Computed values

With DFT (r2SCAN), we obtain for GeMnPt5 (space group No. 123) a total DOS at the Fermi energy calculated with SOC of 0.54 per eV per atom.
Calculations on AlNi12Sn3 (space group No. 123) with DFT (r2SCAN) yield a total DOS at the Fermi energy calculated with SOC of 0.50 per eV per atom.
With DFT (r2SCAN), we obtain for AgAuSc3 (space group No. 63) a total DOS at the Fermi energy calculated with SOC of 0.72 per eV per atom.
With r²SCAN+rVV10, we obtain for La3Sb2Y (space group No. 72) a total DOS at the Fermi energy calculated with SOC of 0.59 per eV per atom.
Calculations on La10Ge3Sb3 (space group P-62m) with DFT (r2SCAN) yield a total DOS at the Fermi energy calculated with SOC of 0.71 per eV per atom.
Calculations on Ag2Au6Mg (space group No. 12) with DFT (r2SCAN) yield a total DOS at the Fermi energy calculated with SOC of 0.29 per eV per atom.
With DFT (r2SCAN), we obtain for LiCaHg (space group Cmcm) a total DOS at the Fermi energy calculated with SOC of 0.52 per eV per atom.
With DFT (r2SCAN), we obtain for Cu3Ir (space group No. 166) a total DOS at the Fermi energy calculated with SOC of 0.49 per eV per atom and a cohesive energy per atom with spin-orbit coupling (SOC) of 4.47 eV atom⁻¹.
Calculations on Ba2SrIn2Bi4 (space group C2/m) with r²SCAN+rVV10 yield a total DOS at the Fermi energy calculated with SOC of 0.24 per eV per atom.
With r²SCAN+rVV10, we obtain for BaCu2Sb3 (space group I4/mmm) a total DOS at the Fermi energy calculated with SOC of 0.25 per eV per atom.
Calculations on HfSn2 (space group No. 70) with DFT (r2SCAN) yield a total DOS at the Fermi energy calculated with SOC of 0.34 per eV per atom.
Calculations on Co2RuIr9 (space group P4/mmm) with DFT (r2SCAN) yield a total DOS at the Fermi energy calculated with SOC of 0.87 per eV per atom and a cohesive energy per atom with spin-orbit coupling (SOC) of 6.08 eV atom⁻¹.
With DFT (r2SCAN), we obtain for Ba2Pd4GeSb3 (space group P-4m2) a total DOS at the Fermi energy calculated with SOC of 0.52 per eV per atom.
Calculations on TaPt3Al2 (space group P4/mmm) with DFT (r2SCAN) yield a total DOS at the Fermi energy calculated with SOC of 0.52 per eV per atom and a cohesive energy per atom with spin-orbit coupling (SOC) of 5.88 eV atom⁻¹.
Calculations on Sr2CaPt9 (space group R-3m) with DFT (r2SCAN) yield a total DOS at the Fermi energy calculated with SOC of 0.58 per eV per atom.
Calculations on La4PtRu (space group No. 15) with DFT (r2SCAN) yield a total DOS at the Fermi energy calculated with SOC of 0.76 per eV per atom and a cohesive energy per atom with spin-orbit coupling (SOC) of 5.02 eV atom⁻¹.